DFT results

DFT-PBE gives TaZrSi2 [Pm] (remark: doubtful: it includes the strain energy of another functional's geometry) a ΔHf of -0.66 eV/atom.
PET-OMat-S (machine-learned potential) predicts that Pt3NiGe2Si2 [Pm] has a ΔHf of -0.51 eV/atom.
DFT-PBEsol predicts that HfMoCN [P3m1] has a ΔHf of -0.75 eV/atom.
DFT-r2SCAN predicts that ZnPtO2 [P4/nmm] (remark: doubtful: it includes the strain energy of another functional's geometry) has a ΔHf of -0.68 eV/atom.
PBEsol+D3 gives SnCu3 [P-6m2] (remark: doubtful: it includes the strain energy of another functional's geometry) a ΔHf of 0.29 eV/atom. As measured, SnCu3 (orthorhombic Cu3Ti type, Pmmn) has a formation enthalpy of -32.8 kJ/mol.
DFT-PBEsol gives ordered Nb0.5Ta0.5 [Cmmm] a ΔHf of 0.00 eV/atom.
SevenNet-l3i5 (machine-learned potential) predicts that WC-type VN has a ΔHf of -1.20 eV/atom. Experimentally, VN (face centred cubic, Fm-3m) has a formation enthalpy of -218 kJ/mol.
PET-OMAD-S (machine-learned potential) predicts that Ga3Al3NSb5 [P3m1] has a ΔHf of 0.01 eV/atom.
MACE-MPA-0 (machine-learned potential) gives orthorhombic CoTe2 (remark: doubtful: it includes the strain energy of another functional's geometry) a ΔHf of -0.22 eV/atom. In experiments on CoTe2 (Pnnm), the formation enthalpy is -19.5 kcal/mol (measured at 603-723 K, corrected to 298 K with estimated heat capacity change, emf cell).
DFT (LDA) predicts that ordered In0.5Ga0.5P0.25As0.75 [Pm] has a ΔHf of -0.26 eV/atom.
PBE+D3(BJ) predicts that ordered In0.25Ga0.75Se [P3m1] has a ΔHf of -0.53 eV/atom.
revPBE predicts that NbN [P63mc] has a ΔHf of -0.84 eV/atom. In experiments on NbN (hexagonal), the formation enthalpy is -55.9 kcal/mol, or -1.21 eV/atom (298 K).
DFT-PBEsol gives GaBP2 [P3m1] a ΔHf of -0.15 eV/atom.
TPSS gives TaSnS2Se2 [P3m1] (remark: doubtful: it includes the strain energy of another functional's geometry) a ΔHf of -0.49 eV/atom.
PET-OMat-S (machine-learned potential) gives MnNbP2 [P-3m1] a ΔHf of -0.72 eV/atom.
DFT (LDA) gives Ta2Nb3V2C7 [R3m] (remark: doubtful: it includes the strain energy of another functional's geometry) a ΔHf of -0.61 eV/atom.